Calculated properties

According to DFT (r2SCAN), Ca2YPt4Ga3 [P-4m2] has an elastic tensor component C11 of 117 GPa, an elastic tensor component C12 of 80.0 GPa, an elastic tensor component C13 of 93.0 GPa, an elastic tensor component C33 of 175 GPa, an elastic tensor component C44 of 28.3 GPa and an elastic tensor component C66 of 33.1 GPa.
According to DFT (r2SCAN), Y6AgAl5 [Cmmm] has an elastic tensor component C11 of 134 GPa, an elastic tensor component C12 of 9.1 GPa, an elastic tensor component C13 of 58.0 GPa, an elastic tensor component C22 of 135 GPa, an elastic tensor component C23 of 56.0 GPa and an elastic tensor component C33 of 90.5 GPa.
According to r2SCAN+rVV10, La3SiN [Pnma] has an elastic tensor component C11 of 84.0 GPa, an elastic tensor component C12 of 66.2 GPa, an elastic tensor component C13 of 68.3 GPa, an elastic tensor component C22 of 116 GPa, an elastic tensor component C23 of 59.1 GPa and an elastic tensor component C33 of 95.3 GPa.
At the DFT (r2SCAN) level, the thorium copper silicide ThCu2Si2 [I4/mmm] shows an elastic tensor component C11 of 244 GPa, an elastic tensor component C12 of 71.1 GPa, an elastic tensor component C13 of 99.1 GPa, an elastic tensor component C33 of 211 GPa, an elastic tensor component C44 of 91.4 GPa and an elastic tensor component C66 of 76.1 GPa.
According to r2SCAN+rVV10, MgZnTe2 [Pmn21] has an elastic tensor component C44 of 15.1 GPa, an elastic tensor component C55 of 14.6 GPa and an elastic tensor component C66 of 15.7 GPa.
At the r2SCAN+rVV10 level, ReTe2Cl12 [P-1] shows an elastic tensor component C44 of 9.4 GPa, an elastic tensor component C55 of 6.7 GPa, an elastic tensor component C66 of 4.7 GPa, an elastic tensor component C14 of -3.3 GPa, an elastic tensor component C15 of -0.7 GPa and an elastic tensor component C16 of -0.6 GPa.
At the DFT (r2SCAN) level, the strontium magnesium gallium nitride SrMg2Ga2N4 [Cm] shows an elastic tensor component C11 of 208 GPa, an elastic tensor component C12 of 68.2 GPa, an elastic tensor component C13 of 103 GPa, an elastic tensor component C22 of 264 GPa, an elastic tensor component C23 of 70.6 GPa and an elastic tensor component C33 of 209 GPa.
At the r2SCAN+U level, the zinc molybdenum oxide ZnMo2O4 [P-1] shows an elastic tensor component C11 of 274 GPa, an elastic tensor component C12 of 92.3 GPa, an elastic tensor component C13 of 98.7 GPa, an elastic tensor component C22 of 216 GPa, an elastic tensor component C23 of 157 GPa and an elastic tensor component C33 of 242 GPa.
At the DFT (r2SCAN) level, LaMg14Al intermetallic [Amm2] shows an elastic tensor component C11 of 76.5 GPa, an elastic tensor component C12 of 18.9 GPa, an elastic tensor component C13 of 21.9 GPa, an elastic tensor component C22 of 73.6 GPa, an elastic tensor component C23 of 30.6 GPa and an elastic tensor component C33 of 59.1 GPa.
According to r2SCAN+rVV10, CuC3H6S3I [P-1] has an elastic tensor component C11 of 25.6 GPa, an elastic tensor component C12 of 9.0 GPa, an elastic tensor component C13 of 8.2 GPa, an elastic tensor component C22 of 24.2 GPa, an elastic tensor component C23 of 8.0 GPa and an elastic tensor component C33 of 31.0 GPa.
According to DFT (r2SCAN), Rh6IrCu intermetallic [P4/mmm] has an elastic tensor component C11 of 421 GPa, an elastic tensor component C12 of 200 GPa, an elastic tensor component C13 of 204 GPa, an elastic tensor component C33 of 399 GPa, an elastic tensor component C44 of 168 GPa and an elastic tensor component C66 of 170 GPa.
At the DFT (r2SCAN) level, the lanthanum palladium platinum phosphide La2PdPtP2 [P-6m2] shows an elastic tensor component C11 of 206 GPa, an elastic tensor component C12 of 100 GPa, an elastic tensor component C13 of 74.4 GPa, an elastic tensor component C33 of 151 GPa and an elastic tensor component C44 of 43.3 GPa.